First-principles data

substitutional B at a Si site of the coincidence interface joining Si-terminated CoSi2(111) to N-terminated wurtzite AlN(000-1), solute coverage 1 atom per 1.10 nm², 9:13 coincidence cell, 13.9° rotation, AlN strained 0.7% and 0.7% by r2SCAN (remark: not checked against measurements; an idealized interface, with no sites tried inside the AlN; the conductor would break within itself first) → free-surface segregation energy from a substitutional site in bulk CoSi2 (negative if bound) (solute on the CoSi2 fracture surface) -0.82 eV
Ru substituting for Si at the coincidence interface of Si-terminated CoSi2(111) with Ti(0001), one solute atom per 0.86 nm², matched at 7:12 surface cells, rotated by 10.9°, Ti strained by -2.2% and -2.2% by r2SCAN (remark: not checked against measurements; an idealized interface, with no sites tried inside the Ti; the partner has distorted; a lower, rearranged form isn't counted; the host has moments that may be an artifact; the interface was relaxed in a higher electronic state; the conductor would break within itself first) → free-surface segregation energy from a substitutional site in bulk CoSi2 (negative if bound) (solute on the CoSi2 fracture surface) -0.78 eV
Cu replacing Co at the coincident-site interface formed by Si-terminated CoSi2(111) and Si-terminated 3C-SiC(111), solute coverage 1 atom per 1.10 nm², 9:13 coincidence cell, 13.9° rotation, SiC strained 1.5% and 1.5% by r2SCAN (remark: not checked against measurements; an idealized interface, with no sites tried inside the SiC) → free-surface segregation energy from a substitutional site in bulk CoSi2 (negative if bound) (solute on the CoSi2 fracture surface) -0.63 eV